Crystal  System  Theory  Remark  Result
a-Si3N4 with 4.3 NH2/nm² and 4.3 NH/nm²  C atom (in C11H20O2; bonded to 4 C; C-C 1.53 to 1.57 Å) of reacted 2,2,6,6-tetramethyl-3,5-heptanedione (enol) (inserted into a surface Si-N bond), coverage 0.43 per nm²  HSE06 ΔSCF on r2SCAN+rVV10 geometries  its lab check passed, but had no case like this; one small patch, and a learned potential made the glass; the surface is metastable, as it has a lower form; other products may be lower  binding energy E_b of the carbon 1s level with respect to the vacuum level of the surface without adsorbates (calibrated to one measured line) 289.10 eV
hydroxyl-covered m-HfO2(-111) with terminal OH at 2.3/nm², bridging OH at 2.3/nm² and H2O at 2.3/nm²  C atom (in C4F5; bonded to 2 C and F; C-C 1.35 to 1.43 Å, C-F 1.37 Å) of reacted hexafluorobutadiene (split into F (on Hf) and C4F5 (on O)), coverage 0.76 per nm²  r2SCAN ΔSCF on r2SCAN+rVV10 geometries  its lab check passed, but had no case like this; other products may be lower  binding energy E_b of the carbon 1s level with respect to the vacuum level of the surface without adsorbates (calibrated to one measured line) 291.41 eV
amorphous InGaZnO4 with 6.9 OH per nm²  C atom (in C6H16HfN2; bonded to 2 H, N and C; one of 2 alike) of the adsorbed product of the step O-H* + O-Hf(NEtMe)3* → (O)2Hf(NEtMe)2* + HNEtMe (earlier: Hf(NEtMe)4 binds at O-H and loses NEtMe as HNEtMe), coverage 0.86 per nm²  PBEsol ΔSCF on r2SCAN+rVV10 geometries  its lab check passed, but had no case like this; one small patch, and a learned potential made the glass; the surface is metastable, as it has a lower form; the product may have lower forms  binding energy E_b of the carbon 1s level with respect to the vacuum level of the surface without adsorbates (calibrated to one measured line) 290.50 eV
2×1-reconstructed Ge(100) slab with both atoms of every dimer singly H-terminated  C atom (in C8H24N4Ta; bonded to 3 H and N; one of 8 alike) of the adsorbed product of the step Ge-H* + Ta(NMe2)5 → Ge-Ta(NMe2)4* + HNMe2, coverage 0.78 per nm²  r2SCAN ΔSCF on r2SCAN+rVV10 geometries  its lab check passed, but had no case like this; the product may have lower forms  binding energy E_b of the carbon 1s level with respect to the vacuum level of the surface without adsorbates (calibrated to one measured line) 290.91 eV
silanol-terminated SiO2 (α-cristobalite, (101) face) with 4.9 single ≡Si–OH sites per nm²  C atom (in C7H9O3Ru; bonded to 3 H and C) of the adsorbed product of the step O-Ru(EtCp)* + O3 → O-Ru(EtCpO3)* (earlier: Ru(EtCp)(dmpd) binds at O-H and loses dmpd as Hdmpd; dmpd = 2,4-dimethylpentadienyl), coverage 0.61 per nm²  PBEsol ΔSCF on r2SCAN+rVV10 geometries  its lab check passed, but had no case like this; the product may have lower forms  binding energy E_b of the carbon 1s level with respect to the vacuum level of the surface without adsorbates (calibrated to one measured line) 289.87 eV
hydroxylated hexagonal La2O3(0001), with 10.0 OH per nm²  C atom (in C7H12HfNO; bonded to 3 H and N; one of 2 alike) of the adsorbed product of the step O-Hf(C5H5)(NMe2)2* + H2O → O-Hf(C5H5)(NMe2)(OH)* + HNMe2 (earlier: HfCp(NMe2)3 binds at O-H and loses NMe2 as HNMe2), coverage 0.83 per nm²  HSE06 ΔSCF on r2SCAN+rVV10 geometries  its lab check passed, but had no case like this; one of several forms of this termination; the surface is metastable, as it has a lower form; the product may have lower forms; a little less sure, as it converged slowly  binding energy E_b of the carbon 1s level with respect to the vacuum level of the surface without adsorbates (calibrated to one measured line) 289.29 eV
bare (111)-oriented rhodium surface  C atom (bonded to 3 H and N; one of 3 alike) of intact adsorbed AlH3(NMe3), coverage 1.01 per nm²  PBEsol ΔSCF on r2SCAN+rVV10 geometries  its lab check passed, but had no case like this; partly dissociated, with a bond stretched by over 18%; the hole is probably overscreened in this small cell; a charge-transfer final state, so the main line may lie higher  C 1s binding energy (referenced to the Fermi level, calibrated to one measured line) 287.39 eV
Si0.5Ge0.5(100), with OH on each dimer's Si and H on its Ge, on alternate sides of the row  C atom (in C5H2F6O2; bonded to O and 2 C) of reacted hexafluoroacetylacetone (enol) (inserted into a surface Ge-Si bond), coverage 0.82 per nm²  r2SCAN ΔSCF on r2SCAN+rVV10 geometries  its lab check passed, but had no case like this; one random arrangement of the alloy; other products may be lower; less sure, as electrons probably drifted into a level that the hole pulls down  binding energy E_b of the carbon 1s level with respect to the vacuum level of the surface without adsorbates (calibrated to one measured line) 291.07 eV
hydroxylated α-Al2O3(0001) surface with 15.3 bridging OH groups per nm²  C atom (bonded to 3 H and Al; C-Al 2.03 Å) of intact adsorbed Al2Me6, coverage 0.73 per nm²  r2SCAN ΔSCF on r2SCAN+rVV10 geometries  its lab check passed, but had no case like this; partly dissociated, with a bond stretched by over 18%  binding energy E_b of the carbon 1s level with respect to the vacuum level of the surface without adsorbates (calibrated to one measured line) 288.00 eV
hydroxyl-terminated bixbyite In2O3(111) with 3.4 bridging OH groups per square nanometer  C atom (in C5HF6O2; bonded to 3 F and C; C-F 1.32 to 1.35 Å, C-C 1.55 Å) of reacted hexafluoroacetylacetone (enol) (split into C5HF6O2 (on In) and H (on O)), coverage 0.56 per nm²  HSE06 ΔSCF on r2SCAN+rVV10 geometries  its lab check passed, but had no case like this; other products may be lower; less sure, as electrons probably drifted into a level that the hole pulls down  binding energy E_b of the carbon 1s level with respect to the vacuum level of the surface without adsorbates (calibrated to one measured line) 297.06 eV
NiSi(010) (clean surface, Pnma indexing, b = shortest axis)  C atom (bonded to 3 H and N; one of 8 alike) of intact adsorbed Hf(NMe2)4, coverage 0.44 per nm²  r2SCAN ΔSCF on r2SCAN+rVV10 geometries  its lab check passed, but had no case like this; the thin slab distorts; the surface is metastable, as it has a lower form; partly dissociated, with a bond stretched by over 18%; a charge-transfer final state, so the main line may lie higher  C 1s binding energy (referenced to the Fermi level, calibrated to one measured line) 286.02 eV
bare diamond(100), with symmetric dimers (2×1)  surface C atom (bonded to 3 C, and to Si of the adsorbate; 0.2 Å above the adsorbate-free surface's top heavy atom) beside reacted SiCl4 (split into Cl3Si (on C) and Cl (on C)), coverage 0.99 per nm²  r2SCAN ΔSCF on r2SCAN+rVV10 geometries  its lab check passed, but had no case like this; other products may be lower  binding energy E_b of the carbon 1s level with respect to the vacuum level of the surface without adsorbates (calibrated to one measured line) 290.75 eV; E_B(C 1s) − E_B(substrate C 1s) -0.20 eV; C 1s core-level shift excluding final-state screening, relative to the same line of the substrate 0.12 eV; core-hole screening contribution to the C 1s BE shift relative to the substrate signal -0.32 eV
bare β-Ga2O3(010)  C atom (in C4H12N2Si; bonded to 3 H and N; C-N 1.49 Å; one of 3 alike) of reacted SiH(NMe2)3 (split into C4H12N2Si (on Ga and O), H (on Ga) and C2H6N (on Ga)), coverage 0.73 per nm²  PBEsol ΔSCF on r2SCAN+rVV10 geometries  its lab check passed, but had no case like this; the surface is metastable, as it has a lower form; other products may be lower  binding energy E_b of the carbon 1s level with respect to the vacuum level of the surface without adsorbates (calibrated to one measured line) 291.37 eV
bare (100)-oriented copper surface  C atom (bonded to O and Mo, and to 2 Cu of the surface; one of 2 alike) of intact adsorbed Mo(CO)6, coverage 0.99 per nm²  r2SCAN ΔSCF on r2SCAN+rVV10 geometries  its lab check passed, but had no case like this; at best metastable, as a reacted form is lower  C 1s binding energy (referenced to the Fermi level, calibrated to one measured line) 285.33 eV
Mo(110) with half a monolayer of O adsorbed at three-fold hollows in a (2×1) pattern  C atom (in C4H10O3P; bonded to 2 H, C and P) of reacted BuPO3H2 (split into C4H10O3P (on Mo) and H (on O)), coverage 0.55 per nm²  PBEsol ΔSCF on r2SCAN+rVV10 geometries  its lab check passed, but had no case like this; other products may be lower  C 1s binding energy (referenced to the Fermi level, calibrated to one measured line) 285.31 eV
fluorinated wurtzite ZnO(10-10) with 11.9 F per nm²  C atom (bonded to 3 H and N; one of 4 alike) of intact adsorbed SiMe2(NMe2)2, coverage 0.75 per nm²  HSE06 ΔSCF on r2SCAN+rVV10 geometries  its lab check passed, but had no case like this; the surface is metastable, as it has a lower form; a bond of the surface opens  binding energy E_b of the carbon 1s level with respect to the vacuum level of the surface without adsorbates (calibrated to one measured line) 291.98 eV
bare (110)-oriented tungsten surface  C atom (in C4H10O2P; bonded to 2 H, C and P) of reacted BuPO3H2 (split into C4H10O2P (on W) and OH (on W)), coverage 0.67 per nm²  RPBE ΔSCF on r2SCAN+rVV10 geometries  its lab check passed, but had no case like this; other products may be lower  C 1s binding energy (referenced to the Fermi level, calibrated to one measured line) 284.85 eV
bare (0001)-oriented cobalt surface  C atom (in C5MoO5; bonded to O and Mo; one of 3 alike) of the adsorbed product of the step Mo(CO)6 → Mo(CO)5* + CO*, coverage 1.19 per nm²  r2SCAN ΔSCF on r2SCAN+rVV10 geometries  its lab check passed, but had no case like this; the product may have lower forms  C 1s binding energy (referenced to the Fermi level, calibrated to one measured line) 285.82 eV
hydroxylated monoclinic ZrO2(-111), with 4.5 bridging OH per nm²  C atom (in C6H18N3Ti; bonded to 3 H and N; one of 6 alike) of the adsorbed product of the step O-H* + Ti(NMe2)4 → O-Ti(NMe2)3* + HNMe2, coverage 0.75 per nm²  r2SCAN ΔSCF on r2SCAN+rVV10 geometries  its lab check passed, but had no case like this; the product may have lower forms  binding energy E_b of the carbon 1s level with respect to the vacuum level of the surface without adsorbates (calibrated to one measured line) 289.99 eV
anatase TiO2(001) hydroxylated to 4.7 terminal OH groups/nm²  C atom (in C7H20NSi, which has no bond to the surface; bonded to 3 H and Si; C-Si 1.87 Å) of reacted SiMe3(NEt2) (turned into C7H20NSi (with H from the slab, with no bond to the surface)), coverage 0.78 per nm²  r2SCAN ΔSCF on r2SCAN+rVV10 geometries  its lab check passed, but had no case like this; the real surface's full reconstruction is left out; other products may be lower  binding energy E_b of the carbon 1s level with respect to the vacuum level of the surface without adsorbates (calibrated to one measured line) 290.96 eV
Si(100)-(2×1), with one OH and one H on each dimer, and every OH on the same side of the row  C atom (in a molecule with no bond to the surface; bonded to 2 O and C) of intact adsorbed CF3COOH, coverage 0.85 per nm²  HSE06 ΔSCF on r2SCAN+rVV10 geometries  the surface is metastable, as it has a lower form; at best metastable, as a reacted form is lower; less sure, as electrons probably drifted into a level that the hole pulls down; a charge-transfer final state, so the main line may lie higher  binding energy E_b of the carbon 1s level with respect to the vacuum level of the surface without adsorbates (calibrated to one measured line) 293.62 eV
Ru(0001)-(2×2) with 0.25 ML of O in hcp sites  C atom (in C13H17HfO; bonded to H, 2 C and Hf; one of 8 alike) of reacted Hf(MeCp)2Me(OMe) (split into C13H17HfO (on O) and CH3 (on Ru)), coverage 0.57 per nm²  r2SCAN ΔSCF on r2SCAN+rVV10 geometries  its lab check passed, but had no case like this; other products may be lower; a charge-transfer final state, so the main line may lie higher  C 1s binding energy (referenced to the Fermi level, calibrated to one measured line) 284.60 eV
bare (111)-oriented platinum surface  C atom (in C11H10Co2O5; bonded to O and Co, and to Pt of the surface; one of 3 alike) of the adsorbed product of the step CCTBA → CO* + C11H10Co2O5* (CCTBA dissociates at its Co-C bond), coverage 0.94 per nm²  PBEsol ΔSCF on r2SCAN+rVV10 geometries  its lab check passed, but had no case like this; the program warned about the relaxation's electronic state; the product may have lower forms  C 1s binding energy (referenced to the Fermi level, calibrated to one measured line) 285.87 eV
AlN(10-10) with one OH adsorbed at each top-layer Al site and one H at each top-layer N site  C atom (bonded to 3 H and N; one of 8 alike) of intact adsorbed Hf(NMe2)4, coverage 1.08 per nm²  PBEsol ΔSCF on r2SCAN+rVV10 geometries  its lab check passed, but had no case like this; the surface is metastable, as it has a lower form; at best metastable, as a reacted form is lower  binding energy E_b of the carbon 1s level with respect to the vacuum level of the surface without adsorbates (calibrated to one measured line) 289.89 eV
bare (111)-oriented iridium surface  C atom (bonded to H, 2 C and Ir; one of 5 alike) of intact adsorbed (1,3-cyclohexadiene)(methylcyclopentadienyl)iridium, coverage 0.98 per nm²  RPBE ΔSCF on r2SCAN+rVV10 geometries  its lab check passed, but had no case like this; partly dissociated, with a bond stretched by over 18%  C 1s binding energy (referenced to the Fermi level, calibrated to one measured line) 283.94 eV
clean GaAs(110)  C atom (bonded to 3 H and N; one of 2 alike) of intact adsorbed HNMe2, coverage 0.74 per nm²  PBEsol ΔSCF on r2SCAN+rVV10 geometries  its lab check passed, but had no case like this  binding energy E_b of the carbon 1s level with respect to the vacuum level of the surface without adsorbates (calibrated to one measured line) 291.05 eV
hydroxylated rutile SnO2(110) with surface densities of 4.7 terminal and 4.7 bridging OH per nm²  C atom (in C2H3O2; bonded to 3 H and C) of the adsorbed product of the step OH* + AcOH → OAc* + H2O, coverage 0.78 per nm²  PBEsol ΔSCF on r2SCAN+rVV10 geometries  its lab check passed, but had no case like this; the product may have lower forms  binding energy E_b of the carbon 1s level with respect to the vacuum level of the surface without adsorbates (calibrated to one measured line) 290.15 eV